DFT results

Sr2As (#139), (100) face, slab thickness = 4.8 Å; HSE (remark: doubtful: the gap is so narrow that the bands may be crossed or inverted); calculated smallest direct gap 0.656 eV
MoWTaSi6 (#107), neutral Ta antisite on the W site (TaW), 36-atom simulation cell; GGA-PBEsol; density of states within about 0.4 eV of the Fermi level 0.220 states/eV per atom
GaAgP2Se6 (#163), two-dimensional (2D) nanosheet, 2-layer stack; HSE06+D3; ionization energy 6.06 eV
L21 AlCo2Mn, Zn atom occupying a Co lattice site (ZnCo), 1 in every 16 substituted; GGA-PBEsol; lattice constant a 5.647 Å; mean distance from the doped site to its 8 nearest neighbours 2.487 Å; change in volume per atom 1.169 %